Simulation summary

SrKTlO2 (No. 12)
functional: HSE06+D3(BJ)
remark: doubtful: it includes the strain energy of another functional's geometry
mixing energy relative to SrTl2O2 and SrK2O2 in the R-3m structure: -160.8 meV atom⁻¹